Within r2SCAN meta-GGA, cadmium diffusing by the vacancy mechanism in NbC in Fm-3m, No. 225 (on the Nb sublattice, in a pair with one Nb vacancy) (remark: not checked against measurements) is found to have a solute-vacancy binding energy (positive if they attract) of -0.03 eV.
Within RPBE on r²SCAN geometries, lanthanum diffusing by the vacancy mechanism in Ni₂Al₃ in P-3m1, No. 164 (on the Al sublattice, in a pair with one Al vacancy) (remark: not checked against measurements; the host rearranges differently round the pair and the lone vacancy) is found to have a solute-vacancy binding energy (positive if they attract) of 2.84 eV.
Nickel diffusing by the vacancy mechanism in OsAl in Pm-3m, No. 221 (on the Os sublattice, in a pair with one Os vacancy) was studied in PBEsol on r²SCAN geometries (remark: not checked against measurements), where its solute-vacancy binding energy (positive if they attract) equals 0.17 eV.
Within RPBE on r²SCAN geometries, Rh migration by the vacancy mechanism in MoP in P-6m2 (on P's site, paired with a vacancy of P) (remark: not checked against measurements; the host rearranges differently round the pair and the lone vacancy) is found to have a solute-vacancy binding energy (positive if they attract) of 0.39 eV.
Within optB86b-vdW on r²SCAN geometries, zinc diffusing by the vacancy mechanism in TiSi in Pnma, No. 62 (Si-site substitution plus Si vacancy, b < c < a cell convention) (remark: not checked against measurements) is found to have a solute-vacancy binding energy (positive if they attract) of -0.03 eV.
Within optB86b-vdW on r²SCAN geometries, osmium diffusing by the vacancy mechanism in TiN in Fm-3m, No. 225 (on the N sublattice, in a pair with one N vacancy) (remark: not checked against measurements) is found to have a solute-vacancy binding energy (positive if they attract) of 0.13 eV.
Within optB86b-vdW on r²SCAN geometries, zirconium diffusing by the vacancy mechanism in RuTi in Pm-3m, No. 221 (on the Ti sublattice, in a pair with one Ti vacancy) (remark: not checked against measurements) is found to have a solute-vacancy binding energy (positive if they attract) of 0.14 eV.
Iridium diffusing by the vacancy mechanism in ZrC in Fm-3m, No. 225 (on the C sublattice, in a pair with one C vacancy) was studied in r2SCAN meta-GGA (remark: not checked against measurements), where its solute-vacancy binding energy (positive if they attract) equals 0.36 eV.
Iridium diffusing by the vacancy mechanism in NiAl in Pm-3m, No. 221 (on the Ni sublattice, in a pair with one Ni vacancy) was studied in PBEsol on r²SCAN geometries (remark: not checked against measurements), where its solute-vacancy binding energy (positive if they attract) equals 0.05 eV.
Within r2SCAN meta-GGA, antimony diffusing by the vacancy mechanism in RuAl in Pm-3m, No. 221 (on the Al sublattice, in a pair with one Al vacancy) (remark: not checked against measurements; a structure wasn't relaxed in its final electronic state; the vacancy wasn't relaxed in its final electronic state; in the lowest pair an atom of Ru has filled the Al vacancy and left its own site empty) is found to have a solute-vacancy binding energy (positive if they attract) of 0.29 eV.
Within optB86b-vdW on r²SCAN geometries, platinum diffusing by the vacancy mechanism in Nb₂N in P-31m, No. 162 (on the Nb sublattice, in a pair with one Nb vacancy) (remark: not checked against measurements) is found to have a solute-vacancy binding energy (positive if they attract) of 0.29 eV.
Within optB86b-vdW on r²SCAN geometries, Hf migration by the vacancy mechanism in NbAl3 in I4/mmm (on Al's site, paired with a vacancy of Al) (remark: not checked against measurements) is found to have a solute-vacancy binding energy (positive if they attract) of 0.19 eV.
Ca migration by the vacancy mechanism in Mo3Al in Pm-3n (on Mo's site, paired with a vacancy of Mo) was studied in PBEsol on r²SCAN geometries (remark: not checked against measurements), where its solute-vacancy binding energy (positive if they attract) equals 1.71 eV.
Silver diffusing by the vacancy mechanism in NbB₂ in P6/mmm, No. 191 (on the Nb sublattice, in a pair with one Nb vacancy) was studied in r2SCAN meta-GGA (remark: not checked against measurements; the ideal crystal is unstable in this method), where its solute-vacancy binding energy (positive if they attract) equals 0.11 eV.
Within r2SCAN meta-GGA, titanium diffusing by the vacancy mechanism in Mo₃Si in Pm-3n, No. 223 (on the Mo sublattice, in a pair with one Mo vacancy) (remark: not checked against measurements) is found to have a solute-vacancy binding energy (positive if they attract) of -0.05 eV.
Within optB86b-vdW on r²SCAN geometries, osmium diffusing by the vacancy mechanism in Ti₃SiC₂ in P6₃/mmc, No. 194 (on the Si sublattice, in a pair with one Si vacancy) (remark: not checked against measurements; the host rearranges differently round the pair and the lone vacancy) is found to have a solute-vacancy binding energy (positive if they attract) of 0.06 eV.